1. Pd₂Ag₇ (10-10) in P-31m, trigonal, 4.3-Å-thick slab: GAM (remark: doubtful: it includes the strain energy of another functional's geometry) surface formation energy 0.85 J m⁻²
2. Pt5S5Se4Te in P3m1, neutral S vacancy (site 5 of 5), 45-atom cell: rVV10 density of states within about 0.4 eV of the Fermi energy 0.317 states/eV per atom
3. Pd3Au4AgSn8 in P-3m1, Ga substituting for Sn (site 4 of 4), 1 in 24: BEEF-vdW density of states within about 0.4 eV of the Fermi energy 0.380 states/eV per atom
4. A15 V₃Sb in Pm-3n, cubic, Ga on the Sb site, substitution level 1/8: r2SCAN substitutional energy 0.29 eV
5. RhCu₅ in Cmmm, orthorhombic: HSE06 (remark: doubtful: it includes the strain energy of another functional's geometry) formation energy from the elements 0.01 eV per atom
6. ZrCu₄Al₈ in Immm, orthorhombic, neutral Al vacancy (14-fold site), 26-atom supercell: r2SCAN density of states within about 0.4 eV of the Fermi energy 0.276 states/eV per atom
7. AgCu6 in Immm, (100) surface, 6.6 Å film: r2SCAN computed energy band gap 0.00 eV
8. BaCaPdAg in C2, monoclinic: r2SCAN unit-cell parameter a 4.298 Å, unit cell dimension b 11.60 Å, cell length c 4.672 Å, volumetric mass density 5.586 g cm⁻³, mean nearest-neighbour distance 2.994 Å, avg. distance from Ca to its 7 NNs 3.248 Å
9. ordered Sr₀.₅Ca₀.₅IrSi in P4mm, tetragonal, Ni on the Ir site, substitution level 1/8: MACE-MPA-0 (machine-learned potential) (remark: doubtful: it relaxed to a cell whose proportions differ from the given one's by over 8%) substitutional energy 0.95 eV
10. Ba2Pt3PdGa4 in C222, Sn substituting for Ga (site 3 of 3), 1 in 12: N12 (remark: doubtful: it includes the strain energy of another functional's geometry) substitutional energy 0.07 eV
11. delafossite PdCoO2 in R-3m, Na substituting for Pd, 1 in 7: r²SCAN+SOC substitutional energy -0.56 eV
12. Mg₃Ga₂Si₃N₈ in P-4, tetragonal, Al on the Ga site (site 1 of 2), substitution level 1/4: MACE-MPA-0+D3(BJ) (machine-learned potential) substitutional energy -1.89 eV
13. Zr2InC in R-3m, neutral B interstitial, 52-atom cell, from the pure elements: HSE06 (remark: doubtful: it includes the strain energy of another functional's geometry) formation enthalpy 1.47 eV
14. In₂GaP₃ in Pmn2₁, orthorhombic, neutral native P interstitial, 24-atom supercell: TPSS computed HOMO-LUMO gap 0.000 eV
15. Ba2MgSn6 in P-3m1, (10-10) surface, 18.0 Å film: r2SCAN mean nearest-neighbour distance 3.121 Å, distance between the top and bottom atomic planes of the slab 16.31 Å, shortest interatomic distance d_min 2.904 Å
16. Zr3AlC2 MAX phase in P63/mmc, Sr substituting for Zr (6-fold site), 1 in 18: HSE06 density of states within about 0.4 eV of the Fermi energy 0.237 states/eV per atom